DFT results

With r²SCAN, we obtain for FePt2Ga (space group I4/mmm) (-2% uniaxial deformation along [001]) an average DOS within approximately ±0.2 eV of the Fermi level of 0.379 states/eV per atom, a mean Fermi speed of 5.715 10⁵ m/s, a spin polarization near E_F of -47.40 % and a highest spin moment of any atom of 3.105 μ_B.
Calculations on Sc5Ag4Zn (space group P4/mmm) with GGA-PBEsol yield a B_0 of 90 GPa.
Calculations on Au2CdSiS2Se2 (space group C2) with GGA-PBEsol yield a softest optical mode frequency at q = 0 (negative if unstable) of 24.72 cm⁻¹.
Calculations on Ta3Re4Si (space group Pmmm) with MVS yield a calculated E_gap of 0.00 eV.
With PET-MAD-S 1.6 (machine-learned potential), we obtain for FrK2Cu3Sb2 (space group R-3m) a G_Hill of 10.57 GPa, a polycrystalline Young's modulus (Hill) of 27.35 GPa, an elastic modulus C11 of 33.83 GPa, an elastic modulus C12 of 15.58 GPa, an elastic modulus C13 of 16.74 GPa and an elastic modulus C33 of 32.59 GPa.
Calculations on LaInHgSe3 (space group Cmcm) with r²SCAN yield a calculated E_gap of 1.27 eV.
With GGA-PBEsol, we obtain for Mn2Ir5Rh5 (space group Pmmm) (applied [010]–[100] shear of +4.5%) a calculated E_gap of 0.00 eV.
With r2SCAN+D3(BJ), we obtain for GeSn3S6Te2 (space group P3m1) (applied [11-20]–[1-100] shear of +1.12%) a calculated E_gap of 0.00 eV.
With GGA-PBEsol, we obtain for manganese aluminum boride MAB phase (space group Cmmm) (-2% uniaxial deformation along [001]) a longest Mn bond length in the first coordination shell of 2.149 Å and an average Poisson strain of 0.338 %.
With r²SCAN, we obtain for ZrSn (space group Cmcm) a ΔE_f of -0.51 eV per atom.
With MACE-MPA-0 (machine-learned potential), we obtain for LaY3Ag4O4 (space group I4mm) (+2% equibiaxial strain in (100)) an atomic volume of 20.1 Å^3/atom.
With N12-SX, we obtain for InGa2AlSb4 (space group I-4) a calculated E_gap of 1.02 eV.
With PET-OMAD-S (machine-learned potential), we obtain for C3Si5 (space group Pmm2) a ΔE_f of 0.46 eV per atom.
With r²SCAN, we obtain for FeAgO4 (space group I-4) (under biaxial strain of +1.6% in the (100) plane, other dimensions fixed) a mean NN distance of 1.716 Å, a minimum distance from Fe to its nearest neighbors of 1.640 Å and a longest Fe bond length in the first coordination shell of 1.641 Å.
With SCAN+rVV10, we obtain for LiCu2SbSe4 (space group I-42m) a ΔE_f of -0.41 eV per atom.
Calculations on C26H12S8 (space group P-1) with PBEsol+D3 (remark: doubtful) yield a conduction-band effective mass of 3.05 m_0.
With HSE, we obtain for Sc4InSnC2 (space group P-6m2) a B_0 of 97 GPa.
Calculations on Fe2MnNiGe8 (space group Immm) with r²SCAN yield a magnetic moment of 0.25 μB per atom.
Calculations on Cd3GeO4 (space group P1) with HSE yield a strong-absorption onset (α = 10 μm⁻¹) of 3.232 eV, a reflectance (589 nm) of 15.91 %, a RI at 589 nm of 2.327, a 589 nm extinction coefficient of 0.001, a RI at 193 nm of 1.503 and a 193 nm extinction coefficient of 0.838.
With HISS, we obtain for BaSr3Pt4Te4 (space group C2/m) (+0.5% uniaxial strain along [010]) an atomic volume of 26.9 Å^3/atom.
With HSE, we obtain for Ba2ZnAsBi (space group P21/m) (under biaxial strain of -3% in the (010) plane, other dimensions fixed) a calculated E_gap of 0.75 eV.
Calculations on Cs2LiBiCl6 (space group Fm-3m) with r²SCAN yield a B_0 of 23 GPa.
With r²SCAN, we obtain for HfAgSiAs (space group P4/nmm) a ΔE_f of -0.47 eV per atom.
With GGA-PBEsol, we obtain for Sr2MgPd4Sb3 (space group P-4m2) (+1.2% equibiaxial strain in (100)) an average DOS within approximately ±0.2 eV of the Fermi level of 0.419 states/eV per atom and a direction-averaged in-plane stress σ_ip (positive for tension) of 1.738 GPa.
With r²SCAN, we obtain for KTlIn2Cl4 (space group P2/m) (remark: doubtful) a conduction-band effective mass of 0.39 m_0.
Calculations on WIr2Co (space group Amm2) with MS-B86bl yield a magnetic moment of 0.28 μB per atom.
With HSE06+D3(BJ), we obtain for TaFeTe2 (space group P3m1) (spins parallel) a calculated E_gap of 0.00 eV.
Calculations on UIrSi (space group Pnma) (+1.5% equibiaxial strain in (001)) with EV93 yield an average DOS within approximately ±0.4 eV of the Fermi level of 1.495 states/eV per atom, a spin polarization near E_F of 48.82 % and a highest spin moment of any atom of 1.451 μ_B.
With GGA-PBEsol, we obtain for Ga3B2Sb5 (space group I-4m2) (lattice parameters set to Al3B2Sb5 values) an average DOS within approximately ±0.2 eV of the Fermi level of 0.048 states/eV per atom.
Calculations on AgCu (space group P4/mmm) (-1.5% uniaxial deformation along [110]) with PET-OMat-S (machine-learned potential) yield an E_strained − E_unstrained of 0.473 meV per atom and a σ_uniaxial (tensile > 0) of -0.588 GPa.
Calculations on SrRhCl6 (space group R-3m) with BEEF-vdW yield a magnetic moment of 0.12 μB per atom.
With GGA-PBEsol, we obtain for Fe5Si (space group P-62m) (-0.5% equibiaxial strain in (0001)) a (0001) out-of-plane strain of 0.344 %.